Computed values

formula, space group, measured, method, bulk modulus [GPa]
BaZnO2, No. 152, -, r²SCAN, 93
MoSbO4, No. 9, -, r2SCAN+U, 73
Fe2TiSi, Fm-3m, -, r²SCAN, 251
CuMgO2, No. 51, -, r2SCAN+U, 158
Co2MnWO6, R3, -, r2SCAN+U, 159
Mo2O3, No. 60, -, r2SCAN+U, 210
Bi3SbTe4Se2, R-3m, -, r2SCAN+rVV10, 31
Co4Ni, No. 166, -, r²SCAN, 223
TiNb3O6, No. 148, -, r2SCAN+U, 164
CrTi2O6, P-421m, -, r2SCAN+U, 233
NiMoCl6, No. 148, -, r2SCAN+U+rVV10, 43
Y2CdTi2S7, C2/m, -, PBEsol, 92
BaFe2S4, No. 66, -, r²SCAN, 35
LaCo9Si4, No. 140, -, r²SCAN, 191
MnIrB, Pnma, -, r²SCAN, 216
Hf2TaC2N, No. 129, -, r²SCAN, 285
V2OSe2, No. 139, -, r²SCAN, 37
ScMn2Al, No. 139, -, r²SCAN, 82
La4GdO7, No. 8, -, r²SCAN, 116
Ca5Pd3N5, P4/mmm, -, r²SCAN, 94
BeMo2O4, No. 46, -, r2SCAN+U, 184
CrGe2, No. 140, -, r²SCAN, 70
CsFe3Ti3F22, No. 1, -, r2SCAN+U, 19
CaCu3O4, No. 223, -, r2SCAN+U, 166
AgInSe2, No. 156, "AgInSe2 (chalcopyrite, I-42d): bulk modulus 42 GPa", r2SCAN+rVV10, 64
YTi15O24, P1, -, r2SCAN+U, 189
CeYO3, No. 62, -, r²SCAN, 144
Ag2HgGeTe4, No. 112, -, r2SCAN+rVV10, 46
YNiZn4, No. 187, -, r²SCAN, 100
ReSeS, No. 2, -, r2SCAN+rVV10, 57
6H-BaTcO3, No. 194, -, r²SCAN, 141
Sr4Y4Mn2Fe3Zr3O24, No. 9, -, r²SCAN, 170